Hf2ZrS6 (space group #12) by optB88-vdW => computed lowest direct band-gap energy E_dir 1.019 eV
HoS (space group Fm-3m), (110) surface, 3.9 Å film by GGA-PBE => workfunction 2.40 eV